Simulation summary

We ran LDA on Ge2SSe2Te (space group P3m1) and found that its E_form is -0.15 eV atom⁻¹. When Y2AlSi2 (space group Immm) ((001)-plane biaxial strain: +1%) is calculated with PBEsol, the lowest zone-center optical phonon frequency (negative if imaginary) is 138.4 cm^-1. We ran PBEsol on BiGaF6 (space group R-3) and found that its lowest zone-center optical phonon frequency (negative if imaginary) is 101.0 cm^-1, its ⟨ε∞⟩ is 2.651, its n∞ (orientational average) is 1.628 and its linear birefringence (e-ray index minus o-ray index) is 0.018. When Zr6Se3S (space group Amm2) is calculated with rVV10, the transverse wave speed cT in a polycrystalline solid is 2.717 km s⁻¹ and the Debye temperature derived from elastic moduli is 319.8 K.